Calculated properties

ilmenite-type zinc metagermanate(101̄1) surface, 16.5 Å film
functional: HSEsol
calculated VBM–CBM gap: 3.55 eV

Ti6Ru5Ir in Immm, (001) surface, 6.5 Å film
functional: PBEsol
calculated VBM–CBM gap: 0.00 eV

PdIrRu in P3m1
functional: rev-vdW-DF2
calculated VBM–CBM gap: 0.00 eV

Ga₂Te₄S in C2/m
functional: r2SCAN+rVV10
calculated VBM–CBM gap: 0.46 eV